{"formula": "the gas-phase protolysis AlF3 + HCl → AlClF2 + HF", "xc": "transition-state theory with Eckart tunneling on ωB97M-V//ωB97X-D3(BJ)", "remark": "this method missed its lab check on rates; in ωB97M-V at 300 °C it's limited by the products' separation, so only an upper bound; overstated, as the saddle lies below the reactants", "common logarithm of the limiting high-pressure reaction probability per collision at 100 °C": -2.8, "common logarithm of the limiting high-pressure reaction probability per collision at 200 °C": -2.2, "common logarithm of the limiting high-pressure reaction probability per collision at 300 °C": -1.9, "common logarithm of the limiting high-pressure reaction probability per collision at 400 °C": -2.0}
{"formula": "gas-phase ligand-exchange reaction MoF6 + SiCl4 → MoClF5 + SiCl3F", "xc": "PW6B95-D3(BJ)//ωB97X-D3(BJ)", "remark": "not checked against measurements", "ΔH_rxn at 298 K [kJ/mol]": -27.3}
{"formula": "Si4O5N2 layer on the (001) surface of silicon", "case": "O atom (bonded to 2 Si at 1.62 to 1.66 Å with an angle of 121°; 3.3 Å from the defect's centre; 1.8 Å into the Si from the interface) at a Si dangling bond (backed by three Si, a model of the Pb1 centre) (charge +1; 1.4 Å into the Si from the interface) in a stack", "xc": "HSE06 ΔSCF", "remark": "atoms' shifts narrowly missed their lab check; one small model of the interface", "O 1s CLS vs. the same atom with the defect absent [eV]": 0.51}
{"formula": "Mo", "sg": "Im-3m", "case": "Fe migration by the vacancy mechanism, on Mo's site, paired with a vacancy of Mo", "xc": "PBEsol on r2SCAN geometries", "remark": "the same calculation in r2SCAN missed its lab check on differences between solutes", "Ea for diffusion, equilibrium cv [eV]": 3.99, "Ea for diffusion at constant cv [eV]": 1.01}
{"formula": "amorphous HfO2 with 6.7 OH per 100 Å² of surface", "case": "reaction [C5H13O2Si]* + Ru(EtCp)2 → EtCp* + [C5H13O2Si]Ru(EtCp)* (Ru(EtCp)2 = bis(ethylcyclopentadienyl)ruthenium) at a full inhibitor layer of trimethoxy(propyl)silane (bound by Si(nPr)(OMe)3 + H* → SiC5H13O2* + CH4O; 2.5 per nm²), supercell area 1.19 nm², p_gas = 10 Pa", "xc": "transition-state theory on HSE06-D3(BJ)//r2SCAN+rVV10", "remark": "not checked against measurements; from a constrained structure, not a true saddle; one patch of a glass that a learned potential made; the final products' energy is unknown; with estimated vibrations", "base-10 logarithm of the per-site net rate in s⁻¹ at 150 °C, assuming no competing reactions": -53.1, "base-10 logarithm of the per-site net rate in s⁻¹ at 250 °C, assuming no competing reactions": -43.3, "base-10 logarithm of the per-site net rate in s⁻¹ at 350 °C, assuming no competing reactions": -36.7}
{"formula": "surface step RuCl2* + H* → RuCl* + HCl* on the (0001) face of ruthenium", "xc": "rev-vdW-DF2", "remark": "this method missed its lab check; only an estimate, as no saddle converged", "activation barrier with respect to the separately adsorbed reactants [eV]": 1.82}
{"formula": "gaseous WH4⁻", "case": "quartet, anion of: tungsten tetrahydride", "xc": "r2SCAN-D4//ωB97X-D3(BJ)", "remark": "the doublet is spin-contaminated, so the true gap may differ much", "Eel(doublet) − Eel(quartet) [eV]": 0.32}
{"formula": "face-centered cubic Co", "case": "Li_Co center", "xc": "RPBE", "remark": "this method missed its lab check", "isotropic elastic dipole (positive for lattice expansion) [eV]": 0.9}